r2SCAN+rVV10 run on CaF2-type NiSi2(110)/hexagonal GaN(11-20) finished: shortest distance across = 1.80 Å, interface dipole = 0.357 eV
r2SCAN+rVV10 run on cubic TiN(100)/rhombohedral LiNbO3(11-20) (remark: this method failed a lab check: work of separation) finished: work of separation = 1.76 J/m²
r2SCAN+rVV10 with HSE06 band edges run on Fd-3m YNi2(110) on Pnnm CaCl2(110) (remark: this method failed a lab check: a barrier's change between two metals on one substrate) finished: electron barrier = 1.60 eV, hole barrier = 5.45 eV
r2SCAN+rVV10 run on Mg(0001)–rock salt-structured TiN(001) interface finished: work of separation = 1.08 J/m², work of adhesion (at most twice the metal's surface energy) = 1.08 J/m², contact angle = 51.3 degrees, spacing = 2.41 Å